Computed values

monoclinic hafnium dioxide (P2_1/c, #14), substitutional Al impurity at the Hf site next to Li at an interstitial site, charge +1, spin 1/2, about C1 symmetry, nucleus: Hf with 7 O at 2.05 to 2.23 Å, 2.2 Å from the atom with the most spin by HSE06 (remark: the isotropic part lacks core polarization) → smallest-magnitude principal value of the ¹⁷⁷Hf hyperfine tensor -21.9 MHz, ¹⁷⁷Hf HFC principal value Aii (second largest in magnitude) -24.0 MHz, largest-magnitude principal value of the ¹⁷⁷Hf hyperfine tensor -25.2 MHz